Computed values

formula  symmetry  case  functional  remark  result
HfZr2Ti3N6  C2/m  -  r2SCAN  -  density of states within about 0.4 eV of the Fermi level 0.421 states/eV per atom
Zr5CN4  R-3m  Hf substituting for Zr (site 3 of 3), 5% Hf  PBEsol  -  density of states within about 0.4 eV of the Fermi level 0.292 states/eV per atom
rock-salt titanium mononitride  -  Nb_Ti defect, 1 in 16  PBE  -  density of states within about 0.4 eV of the Fermi level 0.416 states/eV per atom
Si2GeC  P-4m2  -  RPBE  -  density of states within about 0.4 eV of the Fermi level 0.190 states/eV per atom
HfTiSi2  P21/m  neutral Ti vacancy, 32-atom cell  optB88-vdW  -  density of states within about 0.4 eV of the Fermi level 0.448 states/eV per atom
Ti3S5Se  -  neutral V_Ti defect (next to 6 S) in a sheet, 27-atom cell  r2SCAN  doubtful: the average over energy may be far from the value at the Fermi level itself, and can even change the other way  density of states within about 0.4 eV of the Fermi level 0.031 states/eV per atom
TaWS3Te  P3m1  -  r2SCAN+D3(BJ)  -  density of states within about 0.4 eV of the Fermi level 0.366 states/eV per atom
MoVS2Se2  P3m1  Bi_Mo defect, 1 in 4  WC  -  density of states within about 0.4 eV of the Fermi level 0.555 states/eV per atom; spin polarisation near the Fermi level -13.17 %; net spin moment of the cell 2.352 μB; largest spin moment on one atom 0.571 μB
Ti3Ta3Al2C4  P3m1  neutral C_i defect, 48-atom cell  r2SCAN  -  density of states within about 0.4 eV of the Fermi level 0.334 states/eV per atom
HfRuB  P-62m  -  PBEsol  doubtful: the average over energy may be far from the value at the Fermi level itself, and can even change the other way  density of states within about 0.4 eV of the Fermi level 0.246 states/eV per atom
ordered TiS1.5Se0.5  P3m1  neutral V_Se defect, 24-atom cell  LDA  doubtful: the average over energy may be far from the value at the Fermi level itself, and can even change the other way  density of states within about 0.4 eV of the Fermi level 0.469 states/eV per atom
Mo4Al2CN  P-3m1  -  PW91  -  density of states within about 0.4 eV of the Fermi level 0.760 states/eV per atom
WTiMo2Te8  Pm  -  vdW-DF2  -  density of states within about 0.4 eV of the Fermi level 0.448 states/eV per atom
aurostibite (gold diantimonide)  -  Cu_Au defect, 1 in 8  PBEsol  -  density of states within about 0.4 eV of the Fermi level 0.402 states/eV per atom
YIrCoSi2  I-4m2  neutral H_i defect, 25-atom cell  PBE  -  density of states within about 0.4 eV of the Fermi level 0.450 states/eV per atom
Hf6NbVN8  P2/m  -  PBE  -  density of states within about 0.4 eV of the Fermi level 0.353 states/eV per atom; spin polarisation near the Fermi level 8.42 %; largest spin moment on one atom 1.508 μB
Sr3Mg3N4  P2/m  neutral H_i defect, 30-atom cell  PBE  -  density of states within about 0.4 eV of the Fermi level 0.090 states/eV per atom
TiIrO4  Cmmm  neutral Ti_Ir defect, 24-atom cell  PBE  -  density of states within about 0.4 eV of the Fermi level 0.335 states/eV per atom
Ti2SiGe  P2/m  neutral Ge-on-Ti antisite, under +1.5% of biaxial strain in the (001) plane (on the ordered crystal's own axes), 24-atom cell  r2SCAN  -  density of states within about 0.4 eV of the Fermi level 0.542 states/eV per atom
pyrite-type copper diselenide  -  -  r2SCAN  -  density of states within about 0.4 eV of the Fermi level 0.575 states/eV per atom
LaVGe3  P6_3/mmc  K_La defect, 1 in 6  r2SCAN  -  density of states within about 0.4 eV of the Fermi level 0.421 states/eV per atom
NaTlIn2C2  P-6m2  -  WC  -  density of states within about 0.4 eV of the Fermi level 0.235 states/eV per atom
V3Al  Pm-3n  Si substituting for Al, 1 in 8  PBE  doubtful  density of states within about 0.4 eV of the Fermi level 1.452 states/eV per atom; spin polarisation near the Fermi level -3.78 %
Ga4Al4N4As3P  R3m  -  PBE  -  density of states within about 0.4 eV of the Fermi level 0.129 states/eV per atom; energy of mixing from GaAlNP and GaAlNAs in the R3m structure 4.088 meV/atom
HfNbC2  R-3m  neutral O_i defect, 28-atom cell  LDA  -  density of states within about 0.4 eV of the Fermi level 0.258 states/eV per atom
TaWMoN3  P3m1  Zr_W defect, 1 in 4  PBE  -  density of states within about 0.4 eV of the Fermi level 0.381 states/eV per atom
Ga6AsP2Sb3  P31m  -  PBE  -  density of states within about 0.4 eV of the Fermi level 0.069 states/eV per atom
ordered Sn0.25Si0.625Ge0.125  P3m1  P_Ge defect, 1 in 4  PBE  -  density of states within about 0.4 eV of the Fermi level 0.134 states/eV per atom
NbWS2Se2  P3m1  neutral V_S defect (next to 3 W), 24-atom cell  GFN1-xTB (tight binding)  -  density of states within about 0.4 eV of the Fermi level 0.562 states/eV per atom
Mg6Zn2BN  P4/mmm, #123  neutral B-on-Zn antisite, calculated in a cell of 40 atoms  r2SCAN+rVV10  -  density of states within about 0.4 eV of the Fermi level 0.294 states/eV per atom
HfSeTe  P-6m2  Ta_Hf defect (next to 6 Te), 12.5% Ta  rev-vdW-DF2  -  density of states within about 0.4 eV of the Fermi level 0.489 states/eV per atom
Sr5Si2Se  P4/mmm  neutral Se_Si defect, 32-atom cell  PBEsol  -  density of states within about 0.4 eV of the Fermi level 0.541 states/eV per atom